Simulation summary

With r2SCAN+rVV10, we obtain for K2Ce2MgSe6 [C2/m] an energy separation ΔE to the next valence band of 0.00 eV. With r²SCAN, we obtain for Cs3SrCa2F9 [P-3m1] an energy separation ΔE to the next valence band of 0.00 eV. Calculations on K2ZnSi2O6 [C2221] with r²SCAN yield an energy separation ΔE to the next valence band of 0.00 eV. With r2SCAN+rVV10, we obtain for C10H4Br2N4S4 [P21/c] an energy separation ΔE to the next valence band of 0.00 eV. Calculations on CdPdPt2O6 [Cmmm] with r²SCAN yield an energy separation ΔE to the next valence band of 1.11 eV. Calculations on BaPtP2O7 [Pnma] with r²SCAN yield an energy separation ΔE to the next valence band of 0.00 eV. Calculations on YWN3 [Pm] with r²SCAN yield an energy separation ΔE to the next valence band of 0.96 eV. With r²SCAN, we obtain for Li2CeS3 [C2/c] an energy separation ΔE to the next valence band of 0.19 eV. Calculations on AuInGeS3 [Cmcm] with r²SCAN yield an energy separation ΔE to the next valence band of 0.26 eV. Calculations on Li4TeO5 [P-1] with r²SCAN yield an energy separation ΔE to the next valence band of 0.01 eV. Calculations on C12H20Ge2O2 [P21/c] with r2SCAN+rVV10 yield an energy separation ΔE to the next valence band of 0.00 eV. With r²SCAN, we obtain for TlCd2NpO6 [R3] an energy separation ΔE to the next valence band of 0.68 eV. With r²SCAN, we obtain for Ga3O3N [P1] an energy separation ΔE to the next valence band of 0.23 eV. With r²SCAN, we obtain for BaZrSiO5 [C2/c] an energy separation ΔE to the next valence band of 0.00 eV. With r2SCAN+rVV10, we obtain for Sr2CeS4 [Pbam] an energy separation ΔE to the next valence band of 0.00 eV. Calculations on NH4VO2(SO4)·3H2O [P21] with r2SCAN+rVV10 yield an energy separation ΔE to the next valence band of 0.00 eV.